r²SCAN run on MgZn2TeO6 (space group C2/c), at 300 K finished: κ_lat = 3.9 W/(m·K), κ_lat without phonon-isotope scattering = 4.0 W/(m·K), κL at 100 nm grain size = 2.7 W/(m·K), lattice heat diffusivity = 1.6 mm²/s, constant-volume heat capacity = 2.48 MJ/(m³ K), anharmonic phonon line width in % of frequency (heat-capacity-weighted average) = 2.6
r2SCAN+U run on NiInTeO6 (space group #102), calculated at 600 K finished: κ_lat = 4.1 W/(m·K), κ_lat without phonon-isotope scattering = 4.2 W/(m·K), κL at 100 nm grain size = 3.5 W/(m·K), lattice heat diffusivity = 1.2 mm²/s, constant-volume heat capacity = 3.36 MJ/(m³ K), anharmonic phonon line width in % of frequency (heat-capacity-weighted average) = 3.1
r2SCAN+rVV10 run on PbTe2 (space group Pa-3), at 300 K finished: κ_lat = 0.39 W/(m·K), κ_lat without phonon-isotope scattering = 0.39 W/(m·K), κL at 100 nm grain size = 0.37 W/(m·K), lattice heat diffusivity = 0.36 mm²/s, constant-volume heat capacity = 1.08 MJ/(m³ K), anharmonic phonon line width in % of frequency (heat-capacity-weighted average) = 8.0
r2SCAN+rVV10 run on titanium tin oxide (TiSnO3) (space group #11), calculated at 300 K finished: κ_lat = 3.7 W/(m·K), κ_lat without phonon-isotope scattering = 3.7 W/(m·K), κL at 100 nm grain size = 2.9 W/(m·K), lattice heat diffusivity = 1.6 mm²/s, constant-volume heat capacity = 2.31 MJ/(m³ K), anharmonic phonon line width in % of frequency (heat-capacity-weighted average) = 4.4
r²SCAN run on strontium gold oxide (SrAu2O4) (space group #88), calculated at 300 K finished: κ_lat = 15 W/(m·K), κ_lat without phonon-isotope scattering = 15 W/(m·K), κL at 100 nm grain size = 7.9 W/(m·K), lattice heat diffusivity = 6.3 mm²/s, constant-volume heat capacity = 2.33 MJ/(m³ K), anharmonic phonon line width in % of frequency (heat-capacity-weighted average) = 0.93
r²SCAN run on ScNbNi2Sn2 intermetallic (space group #160), calculated at 300 K finished: lattice thermal conductivity along the a axis = 12 W/(m·K), b-axis lattice thermal conductivity = 12 W/(m·K), κ_lat (c axis) = 10 W/(m·K)
r²SCAN run on rubidium palladium fluoride (Rb2PdF4) (space group #123), calculated at 300 K finished: lattice thermal conductivity along the a axis = 1.0 W/(m·K), b-axis lattice thermal conductivity = 1.0 W/(m·K), κ_lat (c axis) = 1.1 W/(m·K)
r2SCAN+U run on Na4CoTeO6 (space group #13), calculated at 300 K finished: κ_lat = 3.5 W/(m·K), κ_lat without phonon-isotope scattering = 3.5 W/(m·K), κL at 100 nm grain size = 2.5 W/(m·K), lattice heat diffusivity = 1.2 mm²/s, constant-volume heat capacity = 2.86 MJ/(m³ K), anharmonic phonon line width in % of frequency (heat-capacity-weighted average) = 2.8